Computed values

Calculations on an O atom (bonded to 1 In, 1 Ga and 1 Zn; 2.28 Å from the defect) at interstitial H (charge -1; as a hydroxyl; nearest metals Zn at 2.4 Å, Zn at 2.4 Å, Ga at 2.5 Å, In at 2.9 Å and Ga at 2.9 Å) in low-density amorphous InGaZnO4 (5.53 g/cm³) with r²SCAN (remark: not checked against measurements; a learned potential made the glass; metals trap two of the electrons, and in HSE06 such forms are almost never as stable as charge +1; includes a lasting rearrangement of the glass; without the cell's charged background, about 0.2 eV higher per unit of positive charge; with the core hole its sign may differ) yield an initial-state contribution to the O 1s binding energy shift from the average over O atoms in the defect-free film of -0.05 eV and an initial-state O 1s core-level binding energy shift relative to the same atom in the defect-free structure of 0.21 eV.